With r2SCAN-D4//ωB97X-D3(BJ), we obtain for the gas-phase dissociative ionization e⁻ + RhCp(CO)(SMe2) → RhCp(SMe2) + CO⁺ + 2 e⁻ (remark: not checked against measurements; a ground state's spin is unsure) a thermochemical threshold energy at 0 K of 16.51 eV.

With harmonic transition-state theory on rev-vdW-DF2, we obtain for the decomposition of surface-bound CH2C(N)CHO to surface-bound CH2C(N)CO and hydrogen adatom on Cu(111) (remark: this method missed its lab check on barriers) a log10 of the forward rate constant in s⁻¹ (200 °C) of 1.8, a log10 of the forward rate constant in s⁻¹ (300 °C) of 3.8, a log10 of the forward rate constant in s⁻¹ (400 °C) of 5.2 and a log10 of the backward rate constant in s⁻¹ (300 °C, per site at unit coverages) of 9.9.

Calculations on a Cl atom (in Cl3Hf; bonded to Hf) of the adsorbed product of the step O-H* + HfCl4 → O-HfCl3* + HCl on OH-terminated m-ZrO2(-111) (4.5 bridging OH nm⁻²) (adsorbate coverage of 0.75 per nm²) with r2SCAN on r2SCAN+rVV10 geometries (remark: the product may have lower forms) yield a Bader charge of Cl (ground state) of -0.66 e, a Bader charge of Cl (with the core hole, counting its charge) of 0.09 e and an adsorbate's gain of Bader electrons with the core hole (which overstates the charge transfer) of 0.23.

With optB88-vdW//rev-vdW-DF2, we obtain for the reaction CCHCHCCHCHC* + O* → CCHCHCCHCC* + OH* on Rh(211) (remark: the same calculation in rev-vdW-DF2 missed its lab check) an activation barrier from the separately adsorbed reactants of 1.45 eV.

With rev-vdW-DF2//r2SCAN+rVV10, we obtain for the reaction In* + 3 F* + 2 HI(g) → In vacancy + InFI2(g) + 2 HF(g) at a top In atom (originally bonded to 6 F) on (01-12) InF3 surface (periodic surface cell, 1.17 nm² in area) (remark: r2SCAN+rVV10 missed its lab check on which materials etch) an overall reaction energy per atom removed of 2.37 eV.

With ωB97M(2)//PBE0-D3(BJ), we obtain for the gas-phase reaction Rh(acac)(C2H4)2 + H2 → RhH(C2H4)2 + Hacac (acac: acetylacetonato) (remark: not checked against measurements; the saddle lies below the separated products; oxidative addition wasn't searched) an activation enthalpy at 298 K (one step, from separated reactants) of 126.9 kJ/mol.

With r2SCAN+rVV10, we obtain for wurtzite Al0.67Sc0.33N co-doped with Mg (8.33% of cation sites) and Si (8.33% of cation sites) (fully relaxed, single Al24Sc16Si4Mg4N48 SQS, single domain) (remark: not checked against measurements) an elastic constant C11 of 298 GPa, an elastic constant C12 of 145 GPa, an elastic constant C13 of 130 GPa, an elastic constant C33 of 190 GPa and an elastic constant C44 of 98 GPa.

With PBE0-D3(BJ)//ωB97X-D3(BJ), we obtain for the removal of O2CH from gaseous Ca(O2CH)2 to leave Ca(O2CH) (remark: not checked against measurements) a bond dissociation energy at 0 K of 5.57 eV.

With r2SCAN+rVV10, we obtain for the ligand transfer F* + Sn(acac)2 → acac* + SnF(acac), which hands acac to a top Al atom (originally bonded to 5 F) on α-AlF3(01-12) at its fivefold site (1.92 nm² cell) (remark: the saddle covers only a later part of the step; the saddle may be that of another motion) a Bader charge of the reacting F atom at the transition state of -0.85 e and a Bader charge of the reacting Sn atom at the transition state of 1.51 e.

With rev-vdW-DF2//r2SCAN+rVV10, we obtain for HNMe2 adsorbed on bare β-Si3N4(0001) (molecular adsorption, coverage 0.67 nm⁻²) (remark: not checked against measurements; the surface is metastable, as it has a lower form) an adsorption energy (negative if bound) of -2.80 eV.

With r2SCAN+rVV10, we obtain for the reaction Ga* + 3 F* + 3 HCl(g) → Ga vacancy + GaCl3(g) + 3 HF(g) at a top Ga atom (originally bonded to 5 F) on (01-12) GaF3 at the fivefold site (periodic surface cell, 2.01 nm² in area) (remark: this method missed its lab check on which materials etch) an overall reaction energy per atom removed of 3.61 eV.

With r2SCAN+rVV10//rev-vdW-DF2, we obtain for the (110) facet of CoAl, Al/Co-terminated, with adsorbed CO (slab area 0.91 × 10⁻¹⁴ cm² per cell) (remark: not checked against measurements; at best metastable in rev-vdW-DF2; a forced packing, past saturation; the slab's lower magnetic state isn't used) a mean adsorption energy per adsorbate (negative if bound) (15.4 per nm²) of -1.17 eV.

Calculations on substitutional Mn on the Ru site at the Σ5(310)[001] symmetric tilt grain boundary of CsCl-type RuAl (solute coverage 3.55 atoms/nm²) with PBEsol + Landauer transport (remark: the same calculation in r2SCAN missed its lab check on pure metals' clean boundaries; what a magnetic solute adds depends strongly on the functional; may not be converged) yield a specific resistance added to the clean boundary's of -0.040 fΩ m², a specific resistance of 2.20 fΩ m², a mean electron reflection probability of 74.3 % and a Landauer conductance per area of 0.3375 ×10¹⁵ S/m².

With GGA-PBEsol, we obtain for vacancy-compensated Ca-doped Hf0.5Zr0.5O2 (monoclinic, P21/c) with 3.12% Ca on cation sites and 1.56% vacancies on O sites (on a (001) polar-phase template at -2% epitaxial strain, in its own energetically favored orientation, one Zr16Hf15CaO63 quasirandom configuration) (remark: not checked against measurements) a computed band gap (counting any defect levels) of 3.77 eV.

With r2SCAN on r2SCAN+rVV10 geometries, we obtain for an unsupported 8-cation-layer HfO2 (110) slab cleaved from the monoclinic P21/c phase (1 O removed per 38 Å² of each surface, with 2 Cl added in place of each) (remark: not checked against measurements) a surface energy (mean of both faces, relative to the crystal and free HCl and H2O at 0 K) of 0.73 J/m2, an energy relative to the bulk monoclinic (P21/c) phase and free HCl and H2O at 0 K of 215.5 meV per cation, an energy change from the bare film (per O replaced by 2 Cl, taking up HCl and giving off H2O, negative if favorable) of -2.207 eV and a magnitude of the difference between its faces' vacuum levels of 0.00 eV.

Calculations on an O-vacancy defect near the Hf0.5Zr0.5O2(100) (orthorhombic)/SiO2 (amorphous) interface (5.9 Å into orthorhombic Hf0.5Zr0.5O2 from interface 1, site bonded to 1 Hf + 2 Zr) with r²SCAN (remark: one site in one model; shallow levels aren't counted) yield a stable charge with the Fermi level at the VBM of orthorhombic Hf0.5Zr0.5O2 of 2 e and a stable charge with the Fermi level at the CBM of orthorhombic Hf0.5Zr0.5O2 of -2 e.

With r²SCAN, we obtain for an O atom (bonded to 1 In, 1 Ga and 2 Zn; 3.15 Å from the defect) at interstitial H (charge +1; as a hydroxyl; nearest metals In at 2.6 Å, In at 2.6 Å, Zn at 2.8 Å, Ga at 3.0 Å and Ga at 3.0 Å) in amorphous InGaZnO4 of low density (5.53 g/cm³) (remark: such values missed their lab check; a learned potential made the glass) a quadrupole coupling C_Q of ¹⁷O of -2.22 MHz and a field-gradient asymmetry η of 0.55.

Calculations on the reaction C3H8(g) → CH(CH3)2* + H* (dissociative adsorption; CH(CH3)2 goes to the Si atom and H to the C atom) at an atom of a step's edge and the lower terrace's nearest (bare C and bare Si) on otherwise H-terminated 4H-SiC(0001) with bilayer steps (slab model with a 2.62 nm² lateral cell) with rev-vdW-DF2//r2SCAN+rVV10 (remark: r2SCAN+rVV10 missed its lab check on barriers) yield an activation barrier (from the adsorbed state) of 0.52 eV, a transition-state energy (relative to the separated reactants) of 0.19 eV, a reverse barrier of 2.47 eV and an overall barrier (largest rise from any state to a later one) of 0.52 eV.

Calculations on migration of the O interstitial in dinickel silicide (Pnma) (along [010], the fastest diffusion direction) with r2SCAN + harmonic transition-state theory (remark: not checked against measurements) yield a log10 of the diffusivity in m²/s (100 °C) of -21.1, a log10 of the diffusivity in m²/s (400 °C) of -14.8, a log10 of the diffusivity in m²/s (800 °C) of -11.8, an activation energy of diffusion (Arrhenius slope at 400 °C) of 1.05 eV and a log10 of the diffusion prefactor D0 in m²/s (400 °C) of -6.9.

Calculations on the band of the bend of SiH bonded to three Si (4 modes per cell) at the reacting site before the step O-H* + MoO2Cl2 → O-MoO2Cl* + HCl on Si(100)-2×1 saturated with one OH and one H per dimer (OH groups aligned on one side of the row) (computational cell 1.2 nm² in area) with GGA-PBEsol (remark: not checked against measurements; rough, from few k-points) yield an infrared intensity (per cell, summed over both in-plane directions) of 1100 km/mol.

Calculations on Al_Au–V_Au defect complex in gold dialuminide (Fm-3m) with RPBE (remark: the same calculation in r2SCAN missed its lab check on diffusion in compounds) yield a migration barrier of 1.17 eV and an activation energy of diffusion, formation plus migration (stoichiometric crystal at 300 °C) of 4.11 eV.

Calculations on NaBa2O (Cmme) (r2SCAN structure, axes a < c < b) with r2SCAN + Boltzmann transport with a constant mean free path (remark: this method missed its lab check; without dispersion, so weakly bound layers or chains may lie too far apart; the bands' parts of the mean Hall coefficient nearly cancel, so unequal scattering could change even its sign) yield an apparent carrier density from the size of the mean Hall coefficient at 295 K of 3.56 ×10²² cm⁻³ and a Hall mobility at 295 K per nm of mean free path of 0.447 cm²/(V s).

Calculations on gaseous Mn(allyl)⁺ (sextet, cation of: (allyl)manganese) with ωB97X-D3(BJ) yield a Hirshfeld charge on the Mn atom of 0.84 e, a Hirshfeld charge on the allyl ligand of 0.15 e, a Hirshfeld spin population on the Mn atom of 4.71 and a Hirshfeld spin population on the allyl ligand of 0.28.

With B2GP-PLYP-D3(BJ)//ωB97X-D3(BJ), we obtain for electron-impact polar dissociation of MnI gas to I⁻ + Mn⁺ (remark: not checked against measurements) a thermochemical threshold energy at 0 K of 6.64 eV.